{"formula": "HgSr2F6", "sg": "P-3m1, No. 164", "xc": "DFT-HSE06", "calculated E_g^dir [eV]": 4.62}
{"formula": "barium thiosilicate (Ba2SiS4)", "sg": "Ama2, No. 40", "xc": "DFT-HSE06", "calculated E_g^dir [eV]": 4.30}
{"formula": "SiB2O5", "sg": "C2, No. 5", "xc": "r2SCAN0", "calculated E_g^dir [eV]": 10.33, "calculated density [g/cm^3]": 3.15}
{"formula": "LiMn3O6", "sg": "P1", "xc": "r2SCAN+U", "calculated E_g^dir [eV]": 0.89}